First-principles data

We ran r2SCAN on amorphous Zr51Si28Ti16P5 (remark: a learned potential made the glass) and found that its density is 5.55 g/cm³.
When amorphous Si32.8Sr6.6Mg2.1O26.9N31.6 is calculated with r2SCAN+rVV10 (remark: a learned potential made the glass), the density is 3.08 g/cm³.
We ran r2SCAN+rVV10 on amorphous Hf26.3Al9.9Si1.9O43.3N18.6 (remark: a learned potential made the glass) and found that its density is 8.136 g/cm³, its Young's modulus is 153.173 GPa, its mean coordination of the cations is 5.554, its mean bond length is 2.052 Å and its formation energy is -2.934 eV/atom.
When amorphous SiSbSeS (atomic ratio Si:Sb:Se:S = 19:20:39.6:21.4) is calculated with a learned potential, the density is 3.591 g/cm³, the number density is 31.872 atoms/nm³ and the mean coordination is 2.629.
When amorphous Al20.6Hf12.5Ti3.7O63.2 is calculated with r2SCAN+rVV10 (remark: a learned potential made the glass), the density is 5.858 g/cm³, the Young's modulus is 151.897 GPa, the mean coordination of the cations is 5.381, the mean bond length is 1.950 Å and the formation energy is -3.411 eV/atom.
We ran r2SCAN on amorphous Fe66Nb20B14 (remark: a learned potential made the glass) and found that its density is 7.74 g/cm³.
We ran a learned potential on amorphous GeSiS (atomic ratio Ge:Si:S = 20:9:71) and found that its density is 2.089 g/cm³, its number density is 31.592 atoms/nm³ and its mean coordination is 2.590.
We ran a learned potential on amorphous GaGeSe (atomic ratio Ga:Ge:Se = 10:5:85) and found that its density is 4.195 g/cm³, its number density is 32.504 atoms/nm³ and its mean coordination is 2.351.
We ran r2SCAN+rVV10 on amorphous AsTeSe (atomic ratio As:Te:Se = 42:39:19) (remark: a learned potential made the glass) and found that its density is 5.14 g/cm³.
We ran r2SCAN+rVV10 on amorphous Ga2Ge5S3 (remark: a learned potential made the glass) and found that its density is 4.40 g/cm³.
When amorphous Hf16.5Y10.3Al9.9O63.3 is calculated with r2SCAN+rVV10 (remark: a learned potential made the glass), the density is 6.82 g/cm³.
When amorphous GeSbSe (atomic ratio Ge:Sb:Se = 35:8:57) is calculated with r2SCAN+rVV10 (remark: a learned potential made the glass), the density is 4.649 g/cm³, the Young's modulus is 20.287 GPa, the mean coordination is 2.797, the mean bond length is 2.482 Å and the formation energy is -0.164 eV/atom.